AM05 gives tetragonal Zr2MoAu (space group P4/mmm, No. 123) a ΔEf of -0.4 eV atom⁻¹.